1. clean Cu(111), Si(NCO)4 adsorbed on a full inhibitor layer of butanethiol (bound by BuSH → C4H9S* + ½ H2; 6.1 per nm²), less one molecule per cell,, 1.48 nm² supercell: transition-state theory on rev-vdW-DF2//r²SCAN+rVV10 (remark: not checked against measurements; with estimated vibrations) log10 of the first-order rate constant for molecular desorption in s⁻¹ at 150 °C 11.9
2. a-HfO2 with an OH site density of 6.7 sites/nm², HfCl4 adsorbed on a full inhibitor layer of pinacolborane (bound by HBpin + H* → BC6H12O2* + H2; 3.3 per nm²), surface cell area 1.19 nm², p = 10 Pa: transition-state theory on HSE06-D3(BJ)//r²SCAN+rVV10 (remark: not checked against measurements; one patch of a glass that a learned potential made; with estimated vibrations) log10 of the fractional coverage of physisorbed or chemisorbed intact molecules in equilibrium with the gas at 250 °C, not counting reactions -8.5